| Crystal | Space group | System | Method | Remark | Result | experimental value |
|---|---|---|---|---|---|---|
| Pb₂TiO₄ | I4/mmm | P = 12 GPa | HSE06 | - | cell volume per atom 13 Å^3/atom | - |
| Y₂AsP | P4/mmm | - | r2SCAN | - | mass per unit volume 4.947 g/cm3; average nearest-neighbor distance 2.877 Å; lattice parameter along the a axis 4.068 Å; lattice parameter c 5.754 Å; average P-site bond length (6 nearest neighbors) 2.877 Å | - |
| Na2ScRuO6 | P4/mmm | P4/mmm order with 33% unlike pairs | PET-OMat-S (machine-learned potential) | - | cell volume per atom 13 Å^3/atom | - |
| Cd₄HgZnS₆ | P3m1 | - | PBEsol | - | mass per unit volume 5.265 g/cm3; average nearest-neighbor distance 2.472 Å; lattice parameter along the a axis 4.064 Å; lattice parameter c 20.02 Å; average S-site bond length (4 nearest neighbors) 2.495 Å | - |
| BaScAgTe₃ | Cmcm | - | r2SCAN | - | G_VRH 21.26 GPa; Hill Young's modulus EH 54.24 GPa; isotropic Poisson ratio (VRH) 0.276; polycrystalline longitudinal sound velocity 3.380 km/s; S-wave velocity of the polycrystalline material 1.881 km/s | - |
| alpha-BeO | - | - | HSE06 | - | computed direct band gap 9.506 eV | band gap = 10.59 eV (wurtzite) |
| NaSrHgBi | F4̄3m | (001) in-plane biaxial strain of -1.5% | PBEsol+D3(BJ) | doubtful: the gap is so narrow that the bands may be inverted | electron band mass 0.16 m0 | - |
| La₄Au₃Ag | Pmm2 | - | PBEsol | - | K0 69 GPa | - |